Simulation summary

## NiCuSi (P2_1/m, monoclinic)
r²SCAN results
Re ε_r at 633 nm wavelength: -9.0
dielectric loss factor ε″ at 633 nm wavelength: 15

## BaCaAuSb (F-43m, cubic)
HSE06 results
calculated E_gap: 0.8 eV

## Na2Yb2B2TeO10 (P2_1/c, monoclinic)
r²SCAN results
electron band mass: 42.00 m_e

## ScI3 (R-3, rhombohedral)
r²SCAN+rVV10 results
zz component of the Sc electric-field-gradient tensor in its principal axis system: -0.25 ×10²¹ V/m²
electric field gradient asymmetry η at the scandium nucleus: 0.00
size of the Sc NMR quadrupolar coupling C_Q: 1.33 MHz
highest nuclear quadrupole resonance frequency of scandium: 0.285 MHz
zz component of the I electric-field-gradient tensor in its principal axis system: -19.9 ×10²¹ V/m²
electric field gradient asymmetry η at the iodine nucleus: 0.18

## ErAu3Al7 (R-3c, rhombohedral)
r²SCAN results
σ_abs/V for a small spherical nanoparticle in water at λ = 400–700 nm: 9.6 μm²/μm³
σ_abs/V for a small spherical nanoparticle in water at λ = 700–1350 nm: 3.4 μm²/μm³

## BiPd2O4 (P-1)
HSE06 with spin–orbit coupling results
m_e* (lightest direction): 0.59 m_e
maximum electron effective mass m*_e,max over all directions: 7.0 m_e
density of states effective mass for electrons: 2.9 m_e
effective density of states in the conduction band at 300 K: 1.2e+20 per cm³
m_h*: 0.99 m_e
smallest principal hole effective mass: 0.35 m_e

## BiIn2Te4 (I4/m, tetragonal)
r²SCAN+rVV10 results
size of the In NMR quadrupolar coupling C_Q: 46.7 MHz
highest nuclear quadrupole resonance frequency of indium: 7.79 MHz
zz component of the Te electric-field-gradient tensor in its principal axis system: -18.4 ×10²¹ V/m²
electric field gradient asymmetry η at the tellurium nucleus: 0.49

## PtZn4 (I4/m, tetragonal)
r²SCAN results
K_0: 135 GPa

## LaFeSi2 (R-3m)
r²SCAN results
number of electrons in occupied 3p states per Si atom: 2.9
occupied Si 3p band center relative to the Fermi level: -3.59 eV

## KBa2P5O15 (Pc, monoclinic)
r²SCAN shifted to the HSE06 gap results
refractive index n (λ → ∞): 1.59
high-frequency dielectric constant: 2.51
index of refraction at 589 nm: 1.60
long-wavelength refractive-index anisotropy: 0.008
birefringence (λ = 589 nm): 0.008
Abbe's number: 79

## NaPuSnBr6 (P-31c, trigonal)
r²SCAN+rVV10 results
absolute local spin moment on Pu including SOC: 4.64 μ_B
total spin magnetization with SOC: 4.86 μB per formula unit

## Rb2RhI2Br4 (Fmmm, orthorhombic)
r²SCAN+rVV10 results
magnetization: 0.038 T
spin polarization at the Fermi level: -67 %